Calculated properties

## clean W(110), W atom (in ClOW; bonded to O and Cl, and to 3 W of the surface) of reacted WOCl4 (split into ClOW (on W) and 3 × Cl (on W)), coverage 0.88 per nm²
r2SCAN on r2SCAN+rVV10 geometries results
remark: other products may be lower
initial-state Bader charge of W (no core hole): 0.73 e
Bader atomic charge q(W) in the core-hole final state, hole charge counted: 0.34 e
gain in QTAIM electron population of the adsorbate due to the core hole (exaggerates the charge transfer): 1.29